Simulation summary

## Ru3Sn7 (space group Im-3m), (100) surface, ending in half a plane of Sn over RuSn4
r2SCAN results
surface energy: 1.26 J m⁻²

## FeS₄V₂ (space group #12), (20-1) facet, terminated by S over VS
r2SCAN results
surface energy: 0.42 J m⁻²

## O₄PRb₃ (space group #62), (010) facet, terminated by Rb over O
r2SCAN results
surface energy: 0.40 J m⁻²

## BaO₆Ta₂ (space group #55), (110) facet, terminated by half a plane of Ba over O
r2SCAN results
surface energy: 1.07 J m⁻²

## BaPd₂Se₄ (space group #11), (001) facet, terminated by BaSe over Se
r2SCAN+rVV10 results
surface energy: 0.72 J m⁻²

## MgSr (space group #221), (110) facet, terminated by MgSr over MgSr
r2SCAN results
surface energy: 0.52 J m⁻²

## Bi₂Th (space group #129), (001) facet, terminated by Bi over Th
r2SCAN+rVV10 results
surface energy: 0.76 J m⁻²

## Fe₂O₉Sr₃W (space group #12), (001) facet, terminated by half a plane of Fe₂O₂ over O
r2SCAN+U results
surface energy: 1.18 J m⁻²

## BiSbS3 (space group Pnma), (201) surface, ending in S over Bi
r2SCAN+rVV10 results
surface energy: 0.35 J m⁻²

## AgNb3O8 (space group Ibam), (011) surface, ending in O over O
r2SCAN results
surface energy: 0.85 J m⁻²

## Au₄CaSr (space group #191), (0001) facet, terminated by half a plane of Sr over 2 Au
r2SCAN results
surface energy: 0.85 J m⁻²

## Sc2SeS2 (space group Immm), (011) surface, ending in S over Sc
r2SCAN results
surface energy: 0.41 J m⁻²

## BHfRh₃ (space group #221), (100) facet, terminated by half a plane of HfRh over Rh₂B
r2SCAN results
surface energy: 2.31 J m⁻²

## FeMn₂N₈Sr₈ (space group #12), (010) facet, terminated by FeMn2N8Sr8 over FeMn2N8Sr8
r2SCAN results
surface energy: 0.72 J m⁻²

## YNi2 (space group Fd-3m), (111) surface, ending in half a plane of Ni over Y
r2SCAN results
surface energy: 1.68 J m⁻²

## Ir₃Sc₄Zn (space group #166), (01-12) facet, terminated by half a plane of Ir over 2 Sc
r2SCAN results
surface energy: 1.91 J m⁻²

## CoPdP (space group P4/nmm), (101) surface, ending in Pd over Co
r2SCAN results
surface energy: 1.51 J m⁻²

## La₃N₃Ni₂P₂ (space group #139), (103) facet, terminated by half a plane of La over La and Ni
r2SCAN results
surface energy: 1.59 J m⁻²

## Ca₂MnO₄ (space group #139), (101) facet, terminated by half a plane of O over Ca
r2SCAN+U results
surface energy: 1.40 J m⁻²

## BeCu₂Se₄Si (space group #121), (101) facet, terminated by half a plane of Be over Se
r2SCAN results
surface energy: 0.50 J m⁻²

## BiNiO(AsO4) (space group P-1), (001) surface, ending in half a plane of BiO over half a plane of BiO and O
r2SCAN+U results
surface energy: 0.72 J m⁻²

## CoGe₂O₇Sr₂ (space group #113), (101) facet, terminated by O (out of GeO) over Sr, O, O, Ge (out of GeO) and O
r2SCAN+U results
surface energy: 0.91 J m⁻²

## RhF3 (space group R-3c), (10-11) surface, ending in half a plane of Rh over F
r2SCAN results
surface energy: 1.29 J m⁻²

## C₆H₆CuN₈O₄ (space group #14), (10-1) facet, terminated by OH over N
r2SCAN+rVV10 results
surface energy: 0.29 J m⁻²

## O₃SnTi (space group #11), (011) facet, terminated by Sn over O
r2SCAN+rVV10 results
surface energy: 0.69 J m⁻²

## Li2ZnSiO4 (space group Pmn21), (110) surface, ending in Zn over O
r2SCAN results
surface energy: 0.85 J m⁻²

## Mn₃Ni₂O₈ (space group #12), (110) facet, terminated by O over O and Ni
r2SCAN+U results
surface energy: 1.44 J m⁻²

## Al₂Ca₃Ga₃ (space group #63), (010) facet, terminated by 2 Ca over 2 Ga
r2SCAN results
surface energy: 0.71 J m⁻²

## LiCa₂C₃H (space group #127), (100) facet, terminated by Ca over C
r2SCAN results
surface energy: 1.42 J m⁻²

## Heusler Fe2TiSn (space group Fm-3m), (100) surface, ending in half a plane of Fe over TiSn
r2SCAN results
surface energy: 1.81 J m⁻²

## Ba₃CaO₆Ru (space group #167), (11-20) facet, terminated by 2 Ba over 2 O
r2SCAN results
remark: The ionisation energy lies outside the usual range, so it may be wrong
surface energy: 0.79 J m⁻²

## Ni₇Pt (space group #225), (110) facet, terminated by half a plane of Ni over Ni₃Pt
r2SCAN results
surface energy: 2.37 J m⁻²